Relaxed structures from a DFT study of these cases:
- a layer of atomic F on the Mo(111) surface; 5.8 F atoms/nm²
- subsurface interstitial F under the Mo(111) surface
- inward diffusion of F at the Mo(111) surface
- outward diffusion of F at the Mo(111) surface
- the transition state for diffusion of F into the Mo(111) surface

They can include metastable forms, forms that only their symmetry keeps from distorting, and reference structures, such as a clean host or a free molecule. Many lattices were held, and may come from another functional. Learned potentials proposed many of the starting structures, and made any amorphous part.

A slab (3 F and 36 Mo atoms), relaxed in rev-vdW-DF2 with the first 9 atoms held:
39
Lattice="7.7127 0 0 -3.8564 6.6794 0 0 0 23.5" pbc="T T F"
Mo 2.571 0 5.5
Mo -1.286 2.227 5.5
Mo 2.571 4.453 5.5
Mo 5.142 0 6.409
Mo 1.286 2.227 6.409
Mo -2.571 4.453 6.409
Mo 0 0 7.318
Mo 3.856 2.227 7.318
Mo 0 4.453 7.318
Mo 2.568 0 8.069
Mo 6.424 2.226 8.069
Mo 2.568 4.453 8.069
Mo 5.142 0 9.073
Mo 1.286 2.226 9.073
Mo -2.571 4.453 9.073
Mo 7.709 0 9.957
Mo 3.853 2.227 9.957
Mo -0.004 4.453 9.957
Mo 2.564 0 10.889
Mo 6.42 2.227 10.889
Mo 2.564 4.453 10.889
Mo 5.125 0 11.784
Mo 1.269 2.227 11.784
Mo 5.125 4.453 11.784
Mo 7.705 0 12.735
Mo 3.849 2.227 12.735
Mo -0.007 4.453 12.735
Mo 2.571 0 13.605
Mo -1.285 2.226 13.605
Mo 2.571 4.453 13.605
Mo 5.131 0 14.491
Mo 1.274 2.227 14.491
Mo 5.13 4.453 14.491
Mo 7.643 0 15.217
Mo 3.786 2.226 15.218
Mo -0.07 4.453 15.217
F 6.002 0.005 16.514
F 2.145 2.234 16.514
F -1.711 4.461 16.514

A slab (3 F and 36 Mo atoms), relaxed in rev-vdW-DF2 with the first 9 atoms held:
39
Lattice="7.7127 0 0 -3.8564 6.6794 0 0 0 23.5" pbc="T T F"
Mo 2.571 0 5.5
Mo -1.286 2.227 5.5
Mo 2.571 4.453 5.5
Mo 5.142 0 6.409
Mo 1.286 2.227 6.409
Mo -2.571 4.453 6.409
Mo 0 0 7.318
Mo 3.856 2.227 7.318
Mo 0 4.453 7.318
Mo 2.571 0 8.093
Mo -1.285 2.226 8.093
Mo 2.571 4.453 8.093
Mo 5.142 0 9.051
Mo 1.286 2.227 9.051
Mo -2.571 4.453 9.051
Mo 0 0 9.995
Mo 3.856 2.227 9.996
Mo 0 4.453 9.996
Mo 2.571 0 10.896
Mo -1.285 2.226 10.896
Mo 2.571 4.453 10.896
Mo 5.142 0 11.812
Mo 1.285 2.226 11.812
Mo -2.571 4.453 11.812
Mo 0 0 12.672
Mo 3.856 2.226 12.672
Mo 0 4.453 12.672
Mo 2.571 0 13.628
Mo -1.286 2.227 13.628
Mo 2.571 4.453 13.628
Mo 5.142 0 14.45
Mo 1.286 2.226 14.45
Mo -2.571 4.453 14.45
Mo 0 0 15.299
Mo 3.856 2.227 15.299
Mo 0 4.453 15.299
F 0.002 0.002 17.181
F 3.856 2.23 17.18
F 0.006 4.453 17.18

A slab (3 F and 36 Mo atoms), relaxed in rev-vdW-DF2 with the first 9 atoms held:
39
Lattice="7.7127 0 0 -3.8564 6.6794 0 0 0 23.5" pbc="T T F"
Mo 2.571 0 5.5
Mo -1.286 2.227 5.5
Mo 2.571 4.453 5.5
Mo 5.142 0 6.409
Mo 1.286 2.227 6.409
Mo -2.571 4.453 6.409
Mo 0 0 7.318
Mo 3.856 2.227 7.318
Mo 0 4.453 7.318
Mo 2.571 0.002 8.076
Mo 6.421 2.226 8.078
Mo 2.571 4.451 8.076
Mo 5.141 0.005 9.067
Mo 1.285 2.226 9.059
Mo 5.141 4.448 9.067
Mo 0 0.003 9.959
Mo 3.844 2.226 9.981
Mo 0 4.45 9.959
Mo -1.278 2.227 10.892
Mo 2.557 4.462 10.887
Mo -1.299 6.67 10.887
Mo 1.276 2.227 11.809
Mo 5.128 4.459 11.785
Mo 1.272 6.673 11.785
Mo 3.864 2.226 12.675
Mo -0.015 4.465 12.738
Mo 3.841 6.667 12.738
Mo 2.591 0.02 13.617
Mo 6.378 2.226 13.606
Mo 2.591 4.433 13.618
Mo 1.292 2.227 14.434
Mo 5.123 0.015 14.504
Mo 5.122 4.437 14.504
Mo 7.676 0.025 15.207
Mo -0.038 4.428 15.207
Mo 3.764 2.225 15.329
F -1.687 4.521 16.48
F 2.172 6.617 16.48
F 3.737 2.219 17.216

A slab (3 F and 36 Mo atoms), relaxed in rev-vdW-DF2 with the first 9 atoms held:
39
Lattice="7.7127 0 0 -3.8564 6.6794 0 0 0 23.5" pbc="T T F"
Mo 2.571 0 5.5
Mo -1.286 2.227 5.5
Mo 2.571 4.453 5.5
Mo 5.142 0 6.409
Mo 1.286 2.227 6.409
Mo -2.571 4.453 6.409
Mo 0 0 7.318
Mo 3.856 2.227 7.318
Mo 0 4.453 7.318
Mo 2.571 0 8.07
Mo -1.285 2.226 8.07
Mo 2.571 4.453 8.066
Mo 5.138 0.007 9.07
Mo 1.281 2.219 9.07
Mo -2.563 4.453 9.07
Mo 3.855 2.229 9.956
Mo 0.003 4.453 9.956
Mo 3.855 6.677 9.956
Mo 2.571 0 10.893
Mo -1.285 2.227 10.893
Mo 2.571 4.453 10.881
Mo 1.296 2.245 11.789
Mo 5.121 4.453 11.789
Mo 1.296 6.661 11.789
Mo 0.004 0.007 12.737
Mo 3.86 2.22 12.737
Mo -0.007 4.453 12.737
Mo 2.571 0 13.583
Mo -1.285 2.227 13.583
Mo 2.571 4.453 13.656
Mo 1.302 2.256 14.491
Mo 5.109 4.453 14.491
Mo 1.302 6.651 14.491
Mo 0.018 0.031 15.218
Mo 3.874 2.196 15.218
Mo -0.035 4.454 15.218
F 4.7 0.767 16.49
F 0.844 1.462 16.49
F -1.686 4.455 16.49

A slab (3 F and 36 Mo atoms), relaxed in rev-vdW-DF2 with the first 9 atoms held:
39
Lattice="7.7127 0 0 -3.8564 6.6794 0 0 0 23.5" pbc="T T F"
Mo 2.571 0 5.5
Mo -1.286 2.227 5.5
Mo 2.571 4.453 5.5
Mo 5.142 0 6.409
Mo 1.286 2.227 6.409
Mo -2.571 4.453 6.409
Mo 0 0 7.318
Mo 3.856 2.227 7.318
Mo 0 4.453 7.318
Mo 2.565 0 8.072
Mo 6.42 2.224 8.077
Mo 2.564 4.456 8.075
Mo 5.143 0.001 9.046
Mo 1.284 2.228 9.063
Mo -2.565 4.449 9.072
Mo 7.702 0 9.982
Mo 3.843 2.259 9.955
Mo -0.009 4.42 9.963
Mo 6.425 2.21 10.915
Mo 2.572 4.467 10.917
Mo -1.28 6.678 10.873
Mo 4.997 0 11.652
Mo 1.308 2.214 11.82
Mo -2.561 4.476 11.81
Mo 3.864 2.27 12.696
Mo -0.013 4.4 12.719
Mo -3.712 6.668 12.737
F 1.98 6.627 13.572
Mo -1.262 2.251 13.687
Mo 2.659 4.438 13.763
Mo -1.065 6.648 13.767
Mo 1.333 2.258 14.457
Mo 5.177 4.382 14.533
Mo 3.858 2.007 15.18
Mo 0.412 0.044 15.329
Mo 0.066 4.567 15.315
Mo 1.461 6.532 15.569
F -1.626 4.363 16.526
F 2.923 6.65 17.01

A slab (3 F and 36 Mo atoms), relaxed in rev-vdW-DF2 with the first 9 atoms held:
39
Lattice="7.7127 0 0 -3.8564 6.6794 0 0 0 23.5" pbc="T T F"
Mo 2.571 0 5.5
Mo -1.286 2.227 5.5
Mo 2.571 4.453 5.5
Mo 5.142 0 6.409
Mo 1.286 2.227 6.409
Mo -2.571 4.453 6.409
Mo 0 0 7.318
Mo 3.856 2.227 7.318
Mo 0 4.453 7.318
Mo 2.572 0.002 8.064
Mo -1.287 2.232 8.086
Mo 2.571 4.451 8.084
Mo 5.166 0.001 9.068
Mo 1.276 2.242 9.064
Mo -2.568 4.448 9.074
Mo 7.703 0.001 9.964
Mo 3.851 2.224 9.962
Mo 0 4.454 9.978
Mo 2.668 0.062 10.732
Mo 6.421 2.218 10.912
Mo 2.571 4.465 10.907
Mo 1.255 2.286 11.811
Mo 5.088 4.357 11.792
Mo 1.255 6.66 11.866
F -1.969 6.225 12.571
Mo 7.591 0.025 12.842
Mo 3.846 2.174 12.774
Mo 0.034 4.431 12.81
Mo 6.397 2.189 13.668
Mo 2.596 4.409 13.708
Mo 2.93 0.015 14.355
Mo 1.255 2.237 14.462
Mo 5.109 4.304 14.551
Mo 1.492 6.575 14.723
Mo 3.748 2.169 15.341
Mo -0.048 4.321 15.341
Mo -3.645 6.677 15.313
F 6.288 0.011 16.638
F -1.68 4.057 16.591

A slab (3 F and 36 Mo atoms), relaxed in rev-vdW-DF2 with the first 9 atoms held:
39
Lattice="7.7127 0 0 -3.8564 6.6794 0 0 0 23.5" pbc="T T F"
Mo 2.571 0 5.5
Mo -1.286 2.227 5.5
Mo 2.571 4.453 5.5
Mo 5.142 0 6.409
Mo 1.286 2.227 6.409
Mo -2.571 4.453 6.409
Mo 0 0 7.318
Mo 3.856 2.227 7.318
Mo 0 4.453 7.318
Mo 2.573 0.008 8.076
Mo -1.264 2.226 8.064
Mo 2.558 4.463 8.085
Mo 1.269 2.227 9.067
Mo 5.134 4.434 9.058
Mo 1.291 6.677 9.098
Mo 3.984 2.281 9.838
Mo 7.703 0.004 9.994
Mo -0.012 4.442 9.984
Mo 2.547 4.506 10.94
Mo -1.36 6.467 10.873
Mo 6.401 2.226 10.962
F 2.962 1.673 11.515
Mo 1.049 2.307 11.927
Mo 5.115 4.45 11.871
Mo 1.307 6.624 11.885
Mo -0.022 4.466 12.844
Mo 3.85 6.663 12.844
Mo 4.029 2.298 13.149
Mo -1.258 2.231 13.765
Mo 2.594 4.479 13.763
Mo -1.288 6.611 13.807
Mo 1.343 2.218 14.565
Mo 1.277 6.618 14.641
Mo -2.541 4.533 14.697
Mo -0.041 0.078 15.348
Mo 0.004 4.385 15.359
Mo 3.764 2.212 15.47
F 6.023 0.128 16.646
F -1.653 4.348 16.668

A slab (3 F and 36 Mo atoms), relaxed in rev-vdW-DF2 with the first 9 atoms held:
39
Lattice="7.7127 0 0 -3.8564 6.6794 0 0 0 23.5" pbc="T T F"
Mo 2.571 0 5.5
Mo -1.286 2.227 5.5
Mo 2.571 4.453 5.5
Mo 5.142 0 6.409
Mo 1.286 2.227 6.409
Mo -2.571 4.453 6.409
Mo 0 0 7.318
Mo 3.856 2.227 7.318
Mo 0 4.453 7.318
Mo 2.575 0.006 8.076
Mo -1.273 2.22 8.088
Mo 2.558 4.474 8.062
Mo 1.274 2.226 9.09
Mo 5.137 4.435 9.057
Mo 1.295 6.671 9.071
Mo 3.832 2.374 9.834
Mo 0.007 4.445 9.992
Mo 3.849 6.668 9.989
Mo -1.446 6.508 10.877
Mo -1.233 2.236 10.951
Mo 2.572 4.436 10.956
F 3.809 1.175 11.501
Mo 1.228 2.242 11.901
Mo 5.126 4.448 11.871
Mo 1.439 6.5 11.935
Mo -0.013 4.454 12.849
Mo 3.859 6.664 12.847
Mo 3.886 2.406 13.131
Mo -1.285 2.233 13.707
Mo 2.596 4.483 13.829
Mo -1.322 6.633 13.802
Mo 5.101 0.004 14.621
Mo 1.27 2.211 14.571
Mo -2.553 4.555 14.708
Mo 0.002 4.4 15.344
Mo 7.64 0.085 15.373
Mo 3.737 2.217 15.461
F 6.006 0.218 16.652
F -1.661 4.334 16.655

A slab (3 F and 36 Mo atoms), relaxed in rev-vdW-DF2 with the first 9 atoms held:
39
Lattice="7.7127 0 0 -3.8564 6.6794 0 0 0 23.5" pbc="T T F"
Mo 2.571 0 5.5
Mo -1.286 2.227 5.5
Mo 2.571 4.453 5.5
Mo 5.142 0 6.409
Mo 1.286 2.227 6.409
Mo -2.571 4.453 6.409
Mo 0 0 7.318
Mo 3.856 2.227 7.318
Mo 0 4.453 7.318
Mo 2.559 0.02 8.061
Mo 6.424 2.211 8.087
Mo 2.562 4.452 8.074
Mo 5.146 0.009 9.102
Mo 1.288 2.214 9.062
Mo -2.554 4.448 9.057
Mo -0.115 4.541 9.836
Mo 3.854 2.218 9.994
Mo -3.843 6.677 9.987
Mo 2.795 4.503 10.869
Mo 6.383 2.18 10.952
Mo -1.28 6.662 10.954
F 0.937 3.938 11.495
Mo 5.144 0.046 11.887
Mo 1.337 1.973 11.94
Mo -2.57 4.457 11.889
Mo 3.846 6.655 12.847
Mo 3.867 2.232 12.856
Mo -0.156 4.552 13.114
Mo 6.4 2.228 13.718
Mo 2.562 0.014 13.824
Mo 2.623 4.483 13.812
Mo 1.254 2.27 14.562
Mo 1.299 6.668 14.639
Mo 5.071 4.497 14.692
Mo 3.759 2.213 15.31
Mo -0.046 0.089 15.363
Mo -0.046 4.395 15.474
F 6.017 0.179 16.65
F -1.77 4.298 16.681

A slab (3 F and 36 Mo atoms), relaxed in rev-vdW-DF2 with the first 9 atoms held:
39
Lattice="7.7127 0 0 -3.8564 6.6794 0 0 0 23.5" pbc="T T F"
Mo 2.571 0 5.5
Mo -1.286 2.227 5.5
Mo 2.571 4.453 5.5
Mo 5.142 0 6.409
Mo 1.286 2.227 6.409
Mo -2.571 4.453 6.409
Mo 0 0 7.318
Mo 3.856 2.227 7.318
Mo 0 4.453 7.318
Mo -1.298 2.249 8.067
Mo 2.568 4.439 8.086
Mo -1.294 6.678 8.076
Mo 5.159 0.001 9.055
Mo 1.287 2.234 9.091
Mo 5.148 4.44 9.068
Mo 7.596 0.094 9.835
Mo 3.867 2.226 9.988
Mo 0.004 4.445 9.993
Mo 2.798 0.055 10.869
Mo 2.531 4.409 10.946
Mo 6.431 2.216 10.961
F -2.917 6.186 11.497
Mo 1.304 2.291 11.902
Mo 5.183 4.214 11.937
Mo 1.286 6.667 11.887
Mo 3.86 2.205 12.859
Mo -0.007 4.466 12.854
Mo 7.549 0.08 13.117
Mo 2.627 0 13.811
Mo 6.401 2.226 13.772
Mo 2.569 4.461 13.757
Mo 1.303 2.235 14.571
Mo -2.603 4.542 14.626
Mo 1.211 6.659 14.698
Mo 3.77 2.278 15.332
Mo -0.054 4.377 15.349
Mo 7.664 0.07 15.485
F -1.685 4.248 16.634
F 5.943 0.091 16.694

A slab (3 F and 36 Mo atoms), relaxed in rev-vdW-DF2 with the first 9 atoms held:
39
Lattice="7.7127 0 0 -3.8564 6.6794 0 0 0 23.5" pbc="T T F"
Mo 2.571 0 5.5
Mo -1.286 2.227 5.5
Mo 2.571 4.453 5.5
Mo 5.142 0 6.409
Mo 1.286 2.227 6.409
Mo -2.571 4.453 6.409
Mo 0 0 7.318
Mo 3.856 2.227 7.318
Mo 0 4.453 7.318
Mo 6.428 2.222 8.077
Mo 2.572 4.456 8.076
Mo -1.29 6.678 8.077
Mo 5.141 0.004 9.066
Mo 1.282 2.22 9.06
Mo -2.567 4.455 9.066
Mo 0.001 0.001 9.98
Mo 3.85 2.226 9.959
Mo 0.003 4.447 9.959
Mo 6.42 2.233 10.891
Mo 2.563 4.439 10.886
Mo -1.276 6.677 10.891
Mo 1.291 2.235 11.807
Mo 5.126 4.445 11.789
Mo 1.287 6.661 11.789
Mo 3.872 2.221 12.74
Mo -0.012 4.464 12.74
Mo 3.85 6.668 12.671
Mo 6.439 2.194 13.596
Mo 2.599 4.501 13.649
Mo -1.319 6.673 13.597
Mo 1.292 2.237 14.43
Mo 5.114 4.482 14.507
Mo 1.325 6.67 14.507
Mo 3.819 2.192 15.204
Mo -0.011 4.403 15.205
Mo 0.012 0.018 15.337
F 4.542 0.697 16.46
F -1.668 4.278 16.46
F 0.046 0.058 17.221

A slab (3 F and 36 Mo atoms), relaxed in rev-vdW-DF2 with the first 9 atoms held:
39
Lattice="7.7127 0 0 -3.8564 6.6794 0 0 0 23.5" pbc="T T F"
Mo 2.571 0 5.5
Mo -1.286 2.227 5.5
Mo 2.571 4.453 5.5
Mo 5.142 0 6.409
Mo 1.286 2.227 6.409
Mo -2.571 4.453 6.409
Mo 0 0 7.318
Mo 3.856 2.227 7.318
Mo 0 4.453 7.318
Mo 6.427 2.223 8.076
Mo 2.571 4.45 8.071
Mo -1.287 6.674 8.072
Mo 5.137 4.458 9.047
Mo 5.143 0.002 9.075
Mo 1.284 2.228 9.066
Mo 3.827 2.202 9.958
Mo 0.029 4.461 9.96
Mo 3.855 6.674 9.982
Mo 6.421 2.226 10.872
Mo 2.578 4.455 10.915
Mo -1.302 6.674 10.916
Mo -2.496 4.334 11.644
Mo 5.126 0.003 11.817
Mo 1.275 2.232 11.826
Mo 7.62 0.122 12.75
Mo 3.83 2.196 12.718
Mo 0.021 4.476 12.702
F 4.735 5.02 13.551
Mo -1.335 2.34 13.656
Mo 2.597 0.003 13.759
Mo 2.542 4.518 13.794
Mo 1.279 2.291 14.466
Mo 5.057 0.018 14.55
Mo 3.811 2.395 15.173
Mo -0.013 4.422 15.25
Mo -0.098 0.184 15.441
Mo -2.738 4.805 15.594
F 5.841 0.321 16.549
F -1.279 4.611 16.994

A slab (3 F and 36 Mo atoms), relaxed in rev-vdW-DF2 with the first 9 atoms held:
39
Lattice="7.7127 0 0 -3.8564 6.6794 0 0 0 23.5" pbc="T T F"
Mo 2.571 0 5.5
Mo -1.286 2.227 5.5
Mo 2.571 4.453 5.5
Mo 5.142 0 6.409
Mo 1.286 2.227 6.409
Mo -2.571 4.453 6.409
Mo 0 0 7.318
Mo 3.856 2.227 7.318
Mo 0 4.453 7.318
Mo 2.57 0.003 8.073
Mo -1.286 2.229 8.078
Mo 2.572 4.455 8.075
Mo 5.141 4.451 9.048
Mo 5.143 0.003 9.072
Mo 1.282 2.221 9.063
Mo 7.69 0.015 9.965
Mo 3.859 2.232 9.971
Mo 0.024 4.45 9.955
Mo 6.412 2.227 10.905
Mo 2.579 4.437 10.907
Mo -1.298 6.665 10.893
Mo -2.494 4.54 11.671
Mo 1.297 2.214 11.795
Mo 1.25 6.659 11.808
Mo 7.646 0.032 12.733
Mo 3.806 2.111 12.737
Mo 0.025 4.432 12.697
Mo -1.255 2.223 13.625
F 4.637 3.942 13.6
Mo 2.523 4.497 13.767
Mo -1.374 6.522 13.769
Mo 1.256 2.203 14.436
Mo 1.222 6.607 14.526
Mo 7.655 0.05 15.336
Mo 3.605 1.985 15.251
Mo 0.067 4.384 15.255
Mo -2.552 4.82 15.44
F 5.926 0.267 16.515
F -1.23 4.58 16.973

A slab (3 F and 36 Mo atoms), relaxed in rev-vdW-DF2 with the first 9 atoms held:
39
Lattice="7.7127 0 0 -3.8564 6.6794 0 0 0 23.5" pbc="T T F"
Mo 2.571 0 5.5
Mo -1.286 2.227 5.5
Mo 2.571 4.453 5.5
Mo 5.142 0 6.409
Mo 1.286 2.227 6.409
Mo -2.571 4.453 6.409
Mo 0 0 7.318
Mo 3.856 2.227 7.318
Mo 0 4.453 7.318
Mo 2.574 0.002 8.094
Mo 6.422 2.229 8.088
Mo 2.571 4.452 8.084
Mo 5.148 0.001 9.066
Mo 1.284 2.231 9.066
Mo 5.135 4.443 9.061
Mo 7.706 0.005 9.967
Mo 3.854 2.231 9.99
Mo 0.003 4.456 9.968
Mo 6.428 2.213 10.895
Mo 2.566 4.463 10.896
Mo -1.296 6.674 10.854
Mo 5.132 0.01 11.801
Mo 1.289 2.22 11.807
Mo -2.569 4.453 11.811
Mo 7.698 0.01 12.739
Mo 3.875 2.227 12.734
Mo -0.011 4.43 12.688
Mo -1.271 2.247 13.635
Mo 2.563 4.455 13.598
Mo -1.256 6.672 13.556
Mo 1.324 2.25 14.456
Mo 5.091 4.476 14.483
Mo 1.26 6.605 14.505
Mo 0.031 4.412 15.263
Mo -3.725 6.656 15.308
F 5.484 2.765 15.629
Mo -1.365 6.662 15.99
F 6.104 0.107 16.413
F -0.397 5.182 17.189

A slab (3 F and 36 Mo atoms), relaxed in rev-vdW-DF2 with the first 9 atoms held:
39
Lattice="7.7127 0 0 -3.8564 6.6794 0 0 0 23.5" pbc="T T F"
Mo 2.571 0 5.5
Mo -1.286 2.227 5.5
Mo 2.571 4.453 5.5
Mo 5.142 0 6.409
Mo 1.286 2.227 6.409
Mo -2.571 4.453 6.409
Mo 0 0 7.318
Mo 3.856 2.227 7.318
Mo 0 4.453 7.318
Mo 2.572 0 8.067
Mo -1.286 2.233 8.084
Mo 2.569 4.451 8.087
Mo 5.166 0.005 9.068
Mo 1.285 2.23 9.064
Mo 5.133 4.437 9.072
Mo 7.703 0.004 9.964
Mo 3.856 2.23 9.975
Mo -0.007 4.462 9.963
Mo -1.19 6.619 10.734
Mo 6.425 2.218 10.914
Mo 2.562 4.465 10.912
Mo 1.227 2.357 11.794
Mo 5.109 4.421 11.812
Mo 1.25 6.678 11.871
F 1.856 0.478 12.553
Mo 3.918 2.259 12.806
Mo -0.036 4.52 12.779
Mo 3.723 6.635 12.855
Mo -1.304 2.267 13.669
Mo 2.573 4.48 13.713
Mo 2.944 0.058 14.317
Mo 1.219 2.374 14.484
Mo -2.584 4.476 14.533
Mo 1.485 6.643 14.74
Mo 0.21 0.084 15.323
Mo 3.776 2.267 15.29
Mo -0.082 4.399 15.384
F 6.281 0.099 16.645
F -1.721 4.082 16.599
